Formula  Space group  Case  Functional  Remark  Maximum zone-center phonon frequency (no LO-TO splitting) [cm-1]
Hf2GaBi3  P-4m2  at 3 GPa  r²SCAN  without LO-TO splitting  178